DFT results

Task: estimate the PBEsol ΔSCF on r2SCAN+rVV10 geometries result for a surface Al atom (bonded to 3 N, and to Co of the adsorbate; 0.1 Å above the adsorbate-free surface's top heavy atom) beside reacted dicobalt hexacarbonyl tert-butylacetylene (rearranged) on bare AlN(10-10) (coverage 0.59 per nm²) (remark: its lab check passed, but had no case like this; its calibration, in a metal, may not carry over; other products may be lower).
Answer: E_B(Al 2p3/2) (adsorbate-free surface E_vac = 0, calibrated to one experimental line) 78.47 eV